{"compound": "tetragonal PtS(101) with a cubic BP(110) overlayer", "method": "r²SCAN+rVV10", "work of separation (WoS) [J/m2]": 1.35, "minimum interfacial distance [Å]": 1.93, "interfacial dipole [eV]": -0.0937}
{"compound": "fcc Ag(111) with a fcc Cu(111) overlayer", "method": "r²SCAN+rVV10", "work of separation (WoS) [J/m2]": 2.64, "minimum interfacial distance [Å]": 2.50, "work function of Cu minus that of Ag [eV]": 0.437}
{"compound": "R-3c Al2O3(01-12) on P42/mmc PtS(101)", "method": "r²SCAN+rVV10", "work of separation (WoS) [J/m2]": 0.850, "minimum interfacial distance [Å]": 2.24, "interfacial dipole [eV]": -0.351}
{"compound": "Pm-3m FeCo(110) on Pnma CaH2(011)", "method": "r²SCAN+rVV10", "remark": "this method failed a lab check: work of separation", "work of separation (WoS) [J/m2]": 1.63}
{"compound": "cubic SrS(100) with a β-Mo₂N(001) overlayer, coincidence cell 2", "method": "r²SCAN+rVV10", "remark": "this method failed a lab check: work of separation", "work of separation (WoS) [J/m2]": 0.931}
{"compound": "cubic C(100) with an orthorhombic TiSi(110) overlayer", "method": "r²SCAN+rVV10", "remark": "this method failed a lab check: work of separation", "work of separation (WoS) [J/m2]": 3.19}
{"compound": "cubic SrO(100) with a cubic LuS(100) overlayer, coincidence cell 2", "method": "r²SCAN+rVV10", "remark": "this method failed a lab check: work of separation", "work of separation (WoS) [J/m2]": 0.592}
{"compound": "rhombohedral RbTmS₂(0001) with a Chevrel-phase Mo₃Te₄(011̄2) overlayer", "method": "r²SCAN+rVV10", "remark": "this method failed a lab check: work of separation", "work of separation (WoS) [J/m2]": 0.331}
{"compound": "P63mc CdSe(10-10) on P-3m1 Ge2Sb2Te5(0001)", "method": "r²SCAN+rVV10", "work of separation (WoS) [J/m2]": 0.316, "minimum interfacial distance [Å]": 3.20, "interfacial dipole [eV]": 0.628}
{"compound": "Fm-3m ScSb(100) on P42/mnm ZnSb2O6(100)", "method": "r²SCAN+rVV10", "remark": "this method failed a lab check: work of separation", "work of separation (WoS) [J/m2]": 1.85}
{"compound": "Fm-3m SrS(100) on Pnma Sr2Si(001)", "method": "r²SCAN+rVV10", "work of separation (WoS) [J/m2]": 0.685, "minimum interfacial distance [Å]": 2.96, "interfacial dipole [eV]": -0.437}
{"compound": "cubic AlP(110) with a cubic TbHg(110) overlayer", "method": "r²SCAN+rVV10", "remark": "this method failed a lab check: work of separation", "work of separation (WoS) [J/m2]": 2.01}
{"compound": "Fm-3m RbI(110) on F-43m InSb(110)", "method": "r²SCAN+rVV10", "work of separation (WoS) [J/m2]": 0.205, "minimum interfacial distance [Å]": 3.02, "interfacial dipole [eV]": -0.686}
{"compound": "Cmc21 Si2N2O(110) on Fd-3m ZnAl2S4(100)", "method": "r²SCAN+rVV10", "work of separation (WoS) [J/m2]": 1.77, "minimum interfacial distance [Å]": 1.83, "interfacial dipole [eV]": -0.527}
{"compound": "cubic PbSe(100) with a cubic LiCl(100) overlayer, coincidence cell 2", "method": "r²SCAN+rVV10", "work of separation (WoS) [J/m2]": 0.281, "minimum interfacial distance [Å]": 2.95, "interfacial dipole [eV]": -0.0699}
{"compound": "scheelite CaWO₄(001) with a cubic BaF₂(111) overlayer", "method": "r²SCAN+rVV10", "work of separation (WoS) [J/m2]": 0.769, "minimum interfacial distance [Å]": 2.26, "interfacial dipole [eV]": -1.00}